First-principles data

O-vacancy defect near the interface of an amorphous Al₂O₃ film on amorphous In₃GaZn₂O₈, 1.3 Å into the amorphous Al2O3 from interface 1, total charge +2, reaction: H in the O vacancy + H on a nearby anion → the vacancy + H2 by r2SCAN meta-GGA (remark: one path at one site in one model; an end point may not be fully relaxed; may include a change elsewhere in the stack; not checked against measurements) => energy of the transition state relative to the final state 0.39 eV
hcp Ru [P63/mmc], Ge migration by the vacancy mechanism, path: the lowest for long-range travel, on Ru's site, paired with a vacancy of Ru by DFT (PBEsol) => diffusion barrier 2.13 eV
HMe-amd adsorbed on Ni(111), HMe-amd: N,N'-dimethylacetamidine by r²SCAN+rVV10//rev-vdW-DF2 (remark: the same calculation in rev-vdW-DF2 missed its lab check on binding energies) => G_ads (harmonic), 10 Pa, 200 °C -0.33 eV, G_ads (harmonic), 10 Pa, 300 °C -0.01 eV, G_ads (harmonic), 10 Pa, 400 °C 0.31 eV
isolated neutral Re–Re atom pair, lowest electronic state found, spin-unrestricted by scalar-relativistic r²SCAN => net number of unpaired electrons at 1.4 Å 2, net number of unpaired electrons at 1.5 Å 2, net number of unpaired electrons at 1.6 Å 2, net number of unpaired electrons at 1.8 Å 2
reaction CH3CH2CH2CH3* → CH3CH2CH2CH2* + H* on Si-terminated ZrSi2(021) (axes c < a < b) by harmonic transition-state theory on RPBE//rev-vdW-DF2 (remark: the barrier may be too low, as DFT didn't follow the whole path) => common logarithm of the rate constant of the back reaction in s⁻¹ per site, at 300 °C and unit coverages -3.4, log10 of the fraction of gas-phase collisions with the surface that lead to reaction at 300 °C -19.1
reduced-density amorphous InGaZnO₄ (ρ = 5.53 g cm⁻³), Ga atom (bonded to 4 O at 1.84 to 1.89 Å), defect-free, quenched sample 6 by r²SCAN with semicore states (remark: such values missed their lab check; a learned potential made the glass) => C_Q (e²qQ/h) of ⁷¹Ga 21.4 MHz
hydroxylated α-Al2O3(0001), with 15.3 bridging OH per nm², O atom (in CH3O3S, which has no bond to the surface; bonded to S; accepting an H bond from O; one of 2 alike) of reacted MeSO3H (split into CH3O3S (with no bond to the surface) and H (on O)), coverage 0.73 per nm² by HSE06 ΔSCF on r²SCAN+rVV10 geometries (remark: its lab check passed, but had no case like this; other products may be lower) => O 1s core-level binding energy (CLBE, from the surface's pre-adsorption vacuum level, aligned to one measured peak) 535.85 eV, ΔBE(O 1s) vs. the substrate peak 1.70 eV
formation of the PtS⁺/S⁻ ion pair in electron collisions with free PtS₂ molecules by r²SCAN-D4//ωB97X-D3(BJ) (remark: not checked against measurements) => thermochemical threshold at 0 K 11.14 eV
amorphous HfO2 with 6.7 OH per nm², reaction O-H* + HfCp2Me2 → O-Hf(C5H5)Me2* + CpH (HfCp2Me2 = bis(cyclopentadienyl)dimethylhafnium) at a full inhibitor layer of bis(dimethylamino)dimethylsilane (bound by SiMe2(NMe2)2 + H* → SiC4H12N* + C2H7N; 1.7 per nm²), 1.19 nm² cell, gas at 10 Pa by transition-state theory on r²SCAN+rVV10 (remark: not checked against measurements; an upper limit; from a constrained structure, not a true saddle; includes a rearrangement of the surface; one patch of a glass that a learned potential made; the final products' energy is unknown; the true top may be higher; with estimated vibrations) => common logarithm of the net per-site reaction rate in s⁻¹ at 150 °C, competition from other reactions ignored -25.4, common logarithm of the net per-site reaction rate in s⁻¹ at 250 °C, competition from other reactions ignored -21.1, common logarithm of the net per-site reaction rate in s⁻¹ at 350 °C, competition from other reactions ignored -18.1
P42/nmc tetragonal HfO₂, Al on 12.5% of cation sites, compensating O vacancies on 3.12% of O sites, clamped to the polar phase's (001) plane at +2% biaxial strain, in its own lowest orientation, one quasi-random Hf28Al4O62 cell by DFT-LDA (remark: not checked against measurements; the tetragonal cell is distorted, and is tetragonal only on average) => smallest pseudocubic lattice constant 4.921 Å, pseudocubic lattice parameter b_pc, with a_pc ≤ b_pc ≤ c_pc 5.035 Å, max(a_pc, b_pc, c_pc) 5.286 Å
vapor-phase conversion of WO₂Cl₂ and CO to WOCl₂ and CO₂ via oxygen transfer by transition-state theory with Eckart tunneling on ωB97M-V//ωB97X-D3(BJ) (remark: this method missed its lab check on rates; needs a change of spin, so may be far slower; strong spin-orbit coupling is left out) => decadic logarithm of the infinite-pressure rate coefficient in cm³ s⁻¹ molecule⁻¹ for the singlet route at 100 °C -30.0, decadic logarithm of the infinite-pressure rate coefficient in cm³ s⁻¹ molecule⁻¹ for the singlet route at 200 °C -26.5, decadic logarithm of the infinite-pressure rate coefficient in cm³ s⁻¹ molecule⁻¹ for the singlet route at 300 °C -24.2, decadic logarithm of the infinite-pressure rate coefficient in cm³ s⁻¹ molecule⁻¹ for the singlet route at 400 °C -22.6
CH3NCH2 adsorbed on Ir(111) by RPBE//rev-vdW-DF2 (remark: the same calculation in rev-vdW-DF2 missed its lab check) => chemisorption or physisorption energy (negative if bound) -0.85 eV, formation energy w.r.t. CH₄(g) + NH₃(g) + H₂(g) 2.47 eV
amorphous Si₃N₄ with 4.3×10¹⁴ cm⁻² NH₂ and 4.3×10¹⁴ cm⁻² NH, bis(tert-butylimido)bis(dimethylamido)molybdenum adsorbed on a full inhibitor layer of acetylacetone (enol) (bound by Hacac + NH2* → C5H7O2* + NH3; 3.4 per nm²), less one molecule per cell,, 1.16 nm² cell by transition-state theory on r²SCAN+rVV10 (remark: not checked against measurements; crowded by its periodic images; one patch of a glass that a learned potential made; the slab has a lower form; with estimated vibrations) => E_a(molecular desorption, 250 °C) in the Arrhenius rate law 0.77 eV, log10(ν_des / s⁻¹) for desorption of the intact molecule at 250 °C 19.7, log10(k_des/s⁻¹) for molecular desorption at 150 °C 10.5, log10(k_des/s⁻¹) for molecular desorption at 250 °C 12.3
the gas-phase silylation MoO2Br2 + SiH2Cl2 → MoO2(SiHCl2)Br + HBr by PW6B95-D3(BJ)//ωB97X-D3(BJ) (remark: not checked against measurements) => enthalpy of activation at 298 K (singlet pathway, from separated reactants) 159.3 kJ/mol
gaseous HfCl2(NMe2), name: dichloro(dimethylamido)hafnium by ωB97X-D3(BJ) => ZPE correction 2.292 eV
rock salt Ga0.75Sc0.25N with Al on 33.3% of the cation sites, stress-free, one quasi-random Ga20Al16Sc12N48 cell by HSE06 on r²SCAN+rVV10 geometries (remark: this method missed its lab check) => calculated band gap (counting any defect levels) 3.31 eV
decomposition of surface-bound COH to surface-bound CO and hydrogen adatom on Mo(321) by rev-vdW-DF2 (remark: not checked against measurements) => reaction energy with each species adsorbed separately -1.18 eV
antiparallel two-layer stack with the lower InSe layer on AbbA sites and the upper CdBr₂ layer on CbA sites, sites lettered from the bottom, anions in capitals, strained to a common lattice by HSE06-D3(BJ) on r²SCAN+rVV10 geometries (remark: not checked against measurements; sensitive to the layer spacing, which this method didn't relax) => sliding energy relative to the AbbA BaC registry -3.85 meV per unit cell
gaseous bis(acetylacetonato)platinum (Pt(acac)2), C atom (bonded to H and 2 C; one of 2 alike), isolated molecule by RPBE ΔSCF on r²SCAN+rVV10 geometries (remark: its lab check passed, but lacked some of these elements) => C 1s XPS binding energy on the vacuum scale with single-line experimental calibration 289.44 eV, carbon 1s core-electron binding energy shift (ΔCEBE) from C bonded to 4 H in gaseous CH₄ -1.40 eV
substitutional lanthanum at the Hf site in the 180° polarization domain wall lying on (100) in Pca2_1 Hf₀.₅Zr₀.₅O₂, with the tetragonal pattern kept and the polar layers in register, cations ordered in planes that alternate along c, charge -1, defect at (0, 0, 0) of the non-polar parent's cell, one defect per 51 Å² of wall by r²SCAN+rVV10 => min. La bond length (most stable DW site) 2.24 Å, net Bader charge of La at its preferred position at the wall 2.14 e, shortest La bond length in the preferred domain 2.21 Å, QTAIM (Bader) net charge of La in its favored domain 2.14 e
H₃PO₄-assisted hydrolysis of the Si–N bond in the silicon nitride cluster model Si(NH₂)₂F-NHSiH₃ in aqueous solution, 3 further explicit waters, etchant at 1 mol/L, associative path by PBE0-D3(BJ)/SMD//B3LYP-D4 (remark: this method missed its lab check) => free energy of adduct intermediate IM3 with respect to the isolated reactants at 25 °C -50.5 kJ/mol, free energy of TS4 (2 hydrogen transfers) relative to the isolated reactants at 25 °C -52.5 kJ/mol, relative Gibbs energy of intermediate 4 (adduct, 25 °C, separated reactants taken as zero) -62.0 kJ/mol, relative Gibbs energy of transition state 5 (Si–O scission, 25 °C, separated reactants = 0) 2.7 kJ/mol, Gibbs free energy of the fifth intermediate (adduct) relative to the separated reactants at 25 °C -54.3 kJ/mol, Gibbs energy of the sixth transition state relative to the separated reactants (Si-O forms, 25 °C) -6.4 kJ/mol
B3 AlAs, F substituting for As (F_As), charge +2, F relaxed off the site by r2SCAN meta-GGA => F off-site displacement Δr 0.94 Å
Rh(211) with adsorbed CCCC by rev-vdW-DF2 => nearest-neighbour C_ads–Rh_surf distance 2.02 Å, longest C–C bond in the adsorbed species 1.47 Å
Hf₀.₅Zr₀.₅O₂ in the polar orthorhombic Pca2_1 structure with Y replacing 12.5% and Ge replacing 6.25% of the cations, charge-balanced by vacancies on 3.12% of the O sites, stress-free, one quasi-random Hf13Zr13Y4Ge2O62 cell by HSE06 on r²SCAN+rVV10 geometries (remark: not checked against measurements) => calculated band gap (counting any defect levels) 5.35 eV